DFT results

PBEsol+U gives CrTaO4 [P-421m] (remark: without LO-TO splitting) a highest Γ-point phonon frequency of 846 1/cm. HSE06 hybrid DFT predicts that AgIrS2 [R-3m] (remark: without LO-TO splitting) has a highest Γ-point phonon frequency of 420 1/cm. r2SCAN meta-GGA gives LiHoMgWN4 [I-4] (remark: without LO-TO splitting) a highest Γ-point phonon frequency of 912 1/cm. r²SCANh gives K2CdSiTe4 [I-42m] (remark: without LO-TO splitting) a highest Γ-point phonon frequency of 351 1/cm.